{"compound": "NiAu2Zn", "space_group": "P4/mmm", "method": "DFT (r2SCAN)", "ΔEf [eV/atom]": -0.12}
{"compound": "InSiTe2S", "space_group": "C2", "system": "under 0.5 GPa pressure", "method": "TASK", "theoretical energy gap [eV]": 1.11}